Simulation summary

hydroxyl-terminated wurtzite ZnO(0001) with bridging OH at a surface density of 5.6 nm⁻², surface Zn atom (bonded to 4 O; 1.3 Å below the adsorbate-free surface's top heavy atom) beside intact adsorbed H2S, coverage 0.92 × 10¹⁴ cm⁻²
functional: HSE06 ΔSCF on r2SCAN+rVV10 geometries
remark: its lab check passed, but had no case like this; the slab has an unscreened polarization field; the slab's own field lowers the top's lines by roughly 0.2 eV against the substrate's; its calibration, in a metal, may not carry over; at best metastable, as a reacted form is lower; a bond of the surface opens
Zn 2p3/2 BE (vs. E_vac of the adsorbate-free surface, one-point calibration to experiment): 1024.80 eV